Simulation summary

monoclinic C14H14O2S2 [C2/c, no. 15] by r2SCAN+rVV10 -> enthalpy of formation -0.12 eV atom⁻¹
trigonal intermetallic ScMgPd2Ga2 [P-3m1, no. 164] by r2SCAN -> enthalpy of formation -0.72 eV atom⁻¹
orthorhombic ordered Sr0.5Ca0.5 [Pmma, no. 51] by r2SCAN -> enthalpy of formation -0.01 eV atom⁻¹
monoclinic TlPmGeS4 [P2_1/m, no. 11] by r2SCAN+rVV10 -> enthalpy of formation -1.19 eV atom⁻¹
triclinic Na3VSi4O11·H2O [P-1, no. 2] by r2SCAN+U -> enthalpy of formation -2.60 eV atom⁻¹
cubic intermetallic BaPdAl [P2_13, no. 198] by r2SCAN -> enthalpy of formation -0.64 eV atom⁻¹
hexagonal calcium germanide CaGe2 [P6_3mc, no. 186] by r2SCAN -> enthalpy of formation -0.56 eV atom⁻¹
orthorhombic CrPO4 [Pnma, no. 62] by r2SCAN+U -> enthalpy of formation -2.46 eV atom⁻¹
tetragonal intermetallic TiGaAl2 [P4/mmm, no. 123] by r2SCAN -> enthalpy of formation -0.39 eV atom⁻¹
hexagonal intermetallic Sc8NiIn3 [P6_3mc, no. 186] by r2SCAN -> enthalpy of formation -0.45 eV atom⁻¹
tetragonal strontium titanium vanadium oxide Sr4Ti3VO12 [I4/mmm, no. 139] by r2SCAN+U -> enthalpy of formation -3.33 eV atom⁻¹
tetragonal intermetallic NbV4Fe5 [P4/mmm, no. 123] by r2SCAN -> enthalpy of formation -0.03 eV atom⁻¹
tetragonal intermetallic CaLa3 [P4/mmm, no. 123] by r2SCAN -> enthalpy of formation 0.02 eV atom⁻¹
rhombohedral Sn4(PO4)3 [R3c, no. 161] by r2SCAN -> enthalpy of formation -1.93 eV atom⁻¹
tetragonal barium silver bromide BaAg2Br4 [I-42d, no. 122] by r2SCAN+rVV10 -> enthalpy of formation -1.28 eV atom⁻¹
orthorhombic intermetallic Y6CoRh5 [Cmmm, no. 65] by r2SCAN -> enthalpy of formation -0.74 eV atom⁻¹
cubic intermetallic TaMn4Ir [F-43m, no. 216] by r2SCAN -> enthalpy of formation -0.11 eV atom⁻¹
monoclinic thallium copper bromide TlCuBr5 [C2/c, no. 15] by r2SCAN+U+rVV10 -> enthalpy of formation -0.43 eV atom⁻¹
triclinic potassium technetium chloride KTcCl5 [P-1, no. 2] by r2SCAN+rVV10 -> enthalpy of formation -1.42 eV atom⁻¹
rhombohedral K2NaAsCl6 [R-3, no. 148] by r2SCAN+rVV10 -> enthalpy of formation -1.69 eV atom⁻¹
triclinic C18H8BrCl2F3N4 [P-1, no. 2] by r2SCAN+rVV10 -> enthalpy of formation -0.12 eV atom⁻¹
Pd2Cu5Au2 [C2/m] by r2SCAN -> enthalpy of formation -0.08 eV atom⁻¹
(NH4)2PtCl6 [Fm-3m] by r2SCAN+rVV10 -> enthalpy of formation -0.75 eV atom⁻¹ [measured: formation enthalpy -992 kJ/mol (298 K)]
hexagonal scandium iridium boride ScIr3B3 [P6_3/m, no. 176] by r2SCAN -> enthalpy of formation -0.57 eV atom⁻¹